DFT results

Compound & Space group & Case & Method & Remark & Result & measured \\
\hline
Mo3 O8 Ta1 & R-3, rhombohedral & - & r2SCAN & - & density 7.800 g/cm³; mean distance to the nearest neighbour 2.020 Å; lattice constant a 7.050 Å; lattice constant c 8.854 Å; mean distance from the Mo site to its 6 nearest neighbours 2.071 Å & - \\
Ta2MoWCo8 & P-4m2 & - & r2SCAN & - & density 12.80 g/cm³; mean distance to the nearest neighbour 2.463 Å; lattice constant a 4.674 Å; lattice constant c 6.610 Å; mean distance from the Mo site to its 16 nearest neighbours 2.772 Å & - \\
W3CrMn8 & P3m1 & - & r2SCAN & - & density 12.16 g/cm³; mean distance to the nearest neighbour 2.413 Å; lattice constant a 4.643 Å; lattice constant c 7.628 Å; mean distance from the Cr site to its 16 nearest neighbours 2.741 Å & - \\
As7 B6 In1 & R3, rhombohedral & - & r2SCAN & - & density 5.430 g/cm³; mean distance to the nearest neighbour 2.109 Å; lattice constant a 9.295 Å; lattice constant c 8.635 Å; mean distance from the In site to its 4 nearest neighbours 2.496 Å & - \\
Pb2FeNbO6 & Fm-3m & +2.4% uniaxial strain along [110] & HSE06 & not the ground state & density 8.533 g/cm³; mean distance to the nearest neighbour 2.143 Å; shortest distance from Fe to its first shell of neighbours 1.991 Å; longest distance from Fe to its first shell of neighbours 2.042 Å; mean transverse strain -0.658 % & unstrained PbNb0.5Fe0.5O3 (alloy, rhombohedral perovskite, R3m): density = 8.47 g/cm³ (ceramic, 298 K, X-ray density, X-ray diffraction) \\
Co1 Ge2 Ni1 Pt2 & P-4m2, tetragonal & - & PBEsol & - & density 13.58 g/cm³; mean distance to the nearest neighbour 2.371 Å; lattice constant a 3.607 Å; lattice constant c 6.136 Å; mean distance from the Co site to its 12 nearest neighbours 2.581 Å & - \\
Pt2 Se5 Te3 Ti2 & Pm, monoclinic & - & rev-vdW-DF2 & - & density 7.506 g/cm³; mean distance to the nearest neighbour 2.553 Å; lattice constant a 6.140 Å; lattice constant b 3.674 Å; lattice constant c 12.59 Å; β of the conventional cell 100.2 ° & - \\
Br1 Cl3 Cs2 I2 Sn1 & Aem2, orthorhombic & - & HSE06 & - & density 3.810 g/cm³; mean distance to the nearest neighbour 2.891 Å; lattice constant a 11.27 Å; lattice constant b 11.30 Å; lattice constant c 11.29 Å & - \\
zirconium(IV) sulfide & Pmmn, orthorhombic & - & PBEsol & - & density 4.785 g/cm³; mean distance to the nearest neighbour 2.582 Å; lattice constant a 4.008 Å; lattice constant b 4.008 Å; lattice constant c 6.712 Å; mean distance from the Zr site to its 9 nearest neighbours 2.752 Å & ZrS2 (phase not stated): density = 3.87 g/cm³ (hexagonal) \\
Au1 Ni3 Sn2 & P6/mmm, hexagonal & - & r2SCAN & - & density 10.14 g/cm³; mean distance to the nearest neighbour 2.596 Å; lattice constant a 5.237 Å; lattice constant c 4.211 Å; mean distance from the Sn site to its 9 nearest neighbours 2.736 Å & - \\
In2SbAs & P-6m2 & - & r2SCAN & - & density 6.830 g/cm³; mean distance to the nearest neighbour 2.918 Å; lattice constant a 4.099 Å; lattice constant c 21.37 Å; mean distance from the In site to its first shell of neighbours 3.010 Å & - \\
P1 Se2 Sn2 & R-3m, rhombohedral & - & rev-vdW-DF2 & - & density 5.772 g/cm³; mean distance to the nearest neighbour 2.755 Å; lattice constant a 3.914 Å; lattice constant c 27.73 Å; mean distance from the Sn site to its 6 nearest neighbours 2.765 Å & - \\
Mo2 W7 & P-3m1, trigonal & - & r2SCAN & - & density 17.14 g/cm³; mean distance to the nearest neighbour 2.738 Å; lattice constant a 4.487 Å; lattice constant c 8.216 Å; mean distance from the Mo site to its 8 nearest neighbours 2.744 Å & - \\
C6HI2N3O6 & C2, monoclinic & - & HSE06+D3 & - & density 2.732 g/cm³; mean distance to the nearest neighbour 1.346 Å; lattice constant a 10.49 Å; lattice constant b 8.245 Å; lattice constant c 6.597 Å; β of the conventional cell 98.04 ° & - \\
Al1 N4 Sc2 Y1 & Cm, monoclinic & - & PBEsol & - & density 4.771 g/cm³; mean distance to the nearest neighbour 2.144 Å; lattice constant a 10.45 Å; lattice constant b 3.152 Å; lattice constant c 5.595 Å; β of the conventional cell 98.65 ° & - \\
Pd1 Zn1 Zr2 & Fm-3m, cubic & - & PBEsol & - & density 8.116 g/cm³; mean distance to the nearest neighbour 2.866 Å; lattice constant a 6.618 Å; mean distance from the Zr site to its 8 nearest neighbours 2.866 Å & - \\
Ir1 Ni2 Pt1 W2 & P4mm, tetragonal & - & r2SCAN & - & density 17.64 g/cm³; mean distance to the nearest neighbour 2.632 Å; lattice constant a 2.715 Å; lattice constant c 11.14 Å; mean distance from the Ir site to its 12 nearest neighbours 2.742 Å & - \\
Mn1 Ni2 Sb1 & P4/mmm, tetragonal & - & PBEsol & - & density 8.884 g/cm³; mean distance to the nearest neighbour 2.552 Å & - \\
Co1 Gd1 Sn2 & Cmmm, orthorhombic & - & PBEsol & - & density 8.751 g/cm³; mean distance to the nearest neighbour 2.655 Å; lattice constant a 4.397 Å; lattice constant b 18.13 Å; lattice constant c 4.319 Å; mean distance from the Sn site to its first shell of neighbours 2.581 Å & - \\
silicon monoselenide & F-43m, cubic & - & r²SCAN+rVV10 & - & density 3.177 g/cm³; mean distance to the nearest neighbour 2.629 Å; lattice constant a 6.071 Å; shortest distance from Si to another atom 2.629 Å & - \\
Co1 Lu3 O1 & R-3c, rhombohedral & - & r2SCAN & - & density 11.10 g/cm³; mean distance to the nearest neighbour 2.368 Å; lattice constant a 6.334 Å; lattice constant c 15.50 Å; mean distance from the Co site to its 3 nearest neighbours 2.514 Å & - \\
Ag1 Pt4 Zn3 & I4/mmm, tetragonal & - & r2SCAN & - & density 15.27 g/cm³; mean distance to the nearest neighbour 2.674 Å; lattice constant a 4.032 Å; lattice constant c 14.50 Å; mean distance from the Ag site to its 12 nearest neighbours 2.805 Å & - \\
Sb3TeS2 & P-3m1 & - & r²SCAN+D3(BJ) & - & density 5.536 g/cm³; mean distance to the nearest neighbour 2.824 Å; lattice constant a 4.052 Å; lattice constant c 23.50 Å; mean distance from the Sb site to its first shell of neighbours 2.857 Å & - \\
bismuth scandate & Pcca, orthorhombic & - & HSE06 & - & density 6.526 g/cm³; mean distance to the nearest neighbour 2.035 Å; lattice constant a 5.479 Å; lattice constant b 5.459 Å; lattice constant c 10.28 Å; mean distance from the Sc site to its 4 nearest neighbours 2.003 Å & - \\
Ag1 Au3 Sb1 & C2/c, monoclinic & - & PBEsol & - & density 14.84 g/cm³; mean distance to the nearest neighbour 2.911 Å; lattice constant a 5.085 Å; lattice constant b 14.99 Å; lattice constant c 5.057 Å; β of the conventional cell 107.7 ° & - \\
Se3 Si1 Yb4 & Cmmm, orthorhombic & - & r2SCAN & - & density 8.024 g/cm³; mean distance to the nearest neighbour 2.892 Å & - \\
Al1 Mg3 O6 Sc1 & R3m, rhombohedral & - & PBEsol & - & density 3.255 g/cm³; mean distance to the nearest neighbour 1.943 Å; lattice constant a 3.250 Å; lattice constant c 40.31 Å; mean distance from the Mg site to its 4 nearest neighbours 1.967 Å & - \\
C4 Hg1 N4 S4 V1 & I-4, tetragonal & - & r2SCAN & - & density 2.670 g/cm³; mean distance to the nearest neighbour 1.477 Å; lattice constant a 11.41 Å; lattice constant c 4.625 Å; mean distance from the V site to its 4 nearest neighbours 1.896 Å & - \\
Al2 Co4 Cu1 Rh1 & Cmmm, orthorhombic & - & PBEsol & - & density 8.287 g/cm³; mean distance to the nearest neighbour 2.515 Å; lattice constant a 5.100 Å; lattice constant b 7.081 Å; lattice constant c 5.062 Å; mean distance from the Rh site to its 12 nearest neighbours 2.532 Å & - \\
Br1 I5 Rh2 & Cm, monoclinic & - & r²SCAN+rVV10 & - & density 6.046 g/cm³; mean distance to the nearest neighbour 2.613 Å; lattice constant a 6.765 Å; lattice constant b 11.56 Å; lattice constant c 6.806 Å; β of the conventional cell 108.2 ° & - \\
N6 S2 Sn6 Te1 & P-31m, trigonal & - & PBEsol & - & density 6.927 g/cm³; mean distance to the nearest neighbour 2.282 Å; lattice constant a 6.238 Å; lattice constant c 7.029 Å; mean distance from the Sn site to its 4 nearest neighbours 2.187 Å & - \\
O6 Sn1 Sr1 Zr2 & R3, rhombohedral & - & r2SCAN & - & density 5.050 g/cm³ & - \\